{"compound": "Sc2GaAl", "space_group": "Fm-3m", "method": "HSE06", "lowest optical phonon at the zone centre (negative if imaginary) [cm⁻¹]": 184.5}